r2SCAN meta-GGA gives a (001) slab of MgFe4Sn6 (I-42m, #121) (9.5 Å thick layer) a mean density of states in a window of roughly ±0.2 eV centred on EF of 0.513 states/eV per atom and a highest spin moment of any atom of 2.748 μB.
DFT (PBEsol) predicts that InNO2 (P3121) has an elastic constant C33 of 42.36 GPa, an elastic constant C44 of 9.85 GPa, a ν (Hill average) of 0.335, a polycrystalline P-wave velocity of 2.764 km s⁻¹, a polycrystalline transverse sound velocity of 1.375 km s⁻¹ and a Debye temperature from elastic constants of 187.3 K.
MACE-MPA-0 (machine-learned potential) predicts that CaIr2O6 (P-31m) has an atomic volume of 13.6 A^3/atom.
r2SCAN meta-GGA gives ZrNiAuAl (P-3m1) an atomic volume of 16.5 A^3/atom.
DFT-LDA gives Ba2Mg2ScBi4 (C2/m, #12) a theoretical band-gap energy of 0.00 eV.
HSE06 hybrid DFT gives In-site Pb (Pb_In) in Li2AgInCl6 (R3, #146) (substituted fraction x = 1/4) a substitutional energy of 1.79 eV.
r2SCAN meta-GGA predicts that a neutral Co vacancy (site 1 of 2) in TiNbCo6 (P-6m2) (24-atom cell) has a degree of spin polarisation around EF of -65.50 %, a total magnetic moment per cell of 12.94 μB and a highest spin moment of any atom of 1.208 μB.
PET-OMat-S (machine-learned potential) gives a neutral Se-on-S antisite defect (Se_S) (site 3 of 3) in ordered HfS0.75SeTe0.25 (Pm, #6) (24-atom supercell, referenced to the pure elements) (remark: doubtful: it includes the strain energy of another functional's geometry) a formation energy E_f of 0.42 eV.
DFT-LDA predicts that a (11-20) slab of Zr2GaN (R3m, #160) (9.7 Å thick layer) (remark: doubtful: it includes the strain energy of another functional's geometry) has a surface formation energy of 2.02 J/m².
r2SCAN meta-GGA predicts that a neutral N vacancy (next to 6 Zr) in Zr2VCN2 (P3m1) (24-atom cell, from the pure elements) (remark: doubtful: the cells may be in different spin or electronic states, so their differences needn't come from the stated change) has a formation energy E_f of 3.46 eV.
DFT-LDA predicts that As substituting for Se (site 2 of 2) in W2SSe2Te (P3m1) (1 in 8) has a theoretical max. energy gap near EF of 0.524 eV and a theoretical gap between the highest occupied and lowest unoccupied levels of 0.000 eV.
r2SCAN meta-GGA predicts that a neutral Ge monovacancy (V_Ge) (3-fold site) in Ni2Zr3Ge4 (C2/m, #12) (supercell of 27 atoms) has an average outward movement of the atoms coordinating the defect site of -0.254 angstrom and a max. displacement of host atoms of 0.266 angstrom.